DFT results

With r2SCAN+rVV10, we obtain for TaNb3Ni2Si4 in Cm a D(E) averaged from about 0.2 eV below to about 0.2 eV above E_F of 0.240 states/eV per atom. Calculations on tetragonal W2FeB2 in P4/mbm, #127 with mBEEF yield a D(E) averaged from about 0.2 eV below to about 0.2 eV above E_F of 0.401 states/eV per atom, a spin polarisation near the Fermi level of -17.18 % and a maximum local spin moment of 1.867 μ_B. With HSE06+D3(BJ), we obtain for cubic arsenic(II) sulfide in Fm-3m, #225 a D(E) averaged from about 0.2 eV below to about 0.2 eV above E_F of 0.549 states/eV per atom and an average Fermi velocity of 13.20 10⁵ m/s. With DFT (r2SCAN), we obtain for Ru3NiAl4 in Cmmm (+0.8% uniaxial strain along [001]) a D(E) averaged from about 0.2 eV below to about 0.2 eV above E_F of 0.481 states/eV per atom, a strain-induced change in total energy of 0.654 meV/atom and a uniaxial tensile stress (negative in compression) of 2.039 GPa. With LDA (VWN), we obtain for Zn2ScPd3 in P4/mmm a D(E) averaged from about 0.2 eV below to about 0.2 eV above E_F of 0.311 states/eV per atom. With DFT (LDA), we obtain for MnRh in Pm-3m a D(E) averaged from about 0.2 eV below to about 0.2 eV above E_F of 0.773 states/eV per atom, an average Fermi velocity of 4.304 10⁵ m/s, a spin polarisation near the Fermi level of 68.54 % and a maximum local spin moment of 3.281 μ_B. Experimentally, MnRh (tetragonal CuAu (L1_0) type, P4/mmm) has an ordered moment of 2.3 μB (for Mn, 77 K, neutron diffraction). Calculations on orthorhombic MgCd2SeTe2 in Immm, #71 with WC yield a D(E) averaged from about 0.2 eV below to about 0.2 eV above E_F of 0.280 states/eV per atom. With r2SCAN+SOC, we obtain for monoclinic Ca2Pt2GaSn3 in Cm, #8 a D(E) averaged from about 0.2 eV below to about 0.2 eV above E_F of 0.299 states/eV per atom. Calculations on orthorhombic Y2Al3 in Cmcm, #63 with DFT (PBEsol) yield a D(E) averaged from about 0.2 eV below to about 0.2 eV above E_F of 0.752 states/eV per atom, a polycrystalline shear modulus in the Voigt-Reuss-Hill approximation of 52.31 GPa, a Hill-averaged Young's modulus of 126.4 GPa, a ν_H of 0.209, an aggregate compressional wave velocity V_P of 5.986 km/s and an isotropic aggregate V_S of 3.632 km/s. Calculations on tetragonal FeNiAl2 in P4/mmm, #123 with MS0 yield a D(E) averaged from about 0.2 eV below to about 0.2 eV above E_F of 0.358 states/eV per atom and an average Fermi velocity of 4.782 10⁵ m/s. Calculations on AlB2-type niobium diboride (sheared by +3% between the [11-20] and [0001] axes) with DFT (PBEsol) yield a D(E) averaged from about 0.2 eV below to about 0.2 eV above E_F of 0.338 states/eV per atom, an average Fermi velocity of 8.230 10⁵ m/s, a strain-induced change in total energy of 6.209 meV/atom and a shearing stress (τ) of 7.260 GPa. Calculations on trigonal GeHfS2Te2 in P-3m1, #164 with DFT (LDA) yield a D(E) averaged from about 0.2 eV below to about 0.2 eV above E_F of 0.310 states/eV per atom. With DFT (PBEsol), we obtain for tetragonal Pd5ZnBi in P4/mmm, #123 (+1% equibiaxial strain in (001)) (remark: doubtful) a D(E) averaged from about 0.2 eV below to about 0.2 eV above E_F of 0.564 states/eV per atom. With DFT (PBEsol), we obtain for cubic NbCr3C4 in Pm-3m, #221 (-2% equibiaxial strain in (001)) a D(E) averaged from about 0.2 eV below to about 0.2 eV above E_F of 0.932 states/eV per atom, a spin polarisation near the Fermi level of 37.20 %, a maximum local spin moment of 0.844 μ_B, a magneto-crystalline anisotropy energy per atom (positive values indicate an easy axis) of 0.001 meV/atom, a MAE per unit volume (positive for easy-axis anisotropy) of 0.027 MJ/m³ and an orbital magnetic moment μ_L of the most magnetic species of -0.009 μ_B. Calculations on BeCo2Si in P4/mmm with DFT (r2SCAN) yield a D(E) averaged from about 0.2 eV below to about 0.2 eV above E_F of 0.386 states/eV per atom, an average Fermi velocity of 2.549 10⁵ m/s, a polycrystalline shear modulus in the Voigt-Reuss-Hill approximation of 138.9 GPa, a Hill-averaged Young's modulus of 349.1 GPa, an elastic stiffness coefficient c11 of 370.1 GPa and an elastic stiffness coefficient c12 of 194.2 GPa. With MGGAC, we obtain for hexagonal HoCo3B2 in P6/mmm, #191 (remark: doubtful) a D(E) averaged from about 0.2 eV below to about 0.2 eV above E_F of 0.936 states/eV per atom and a spin polarisation near the Fermi level of -69.73 %.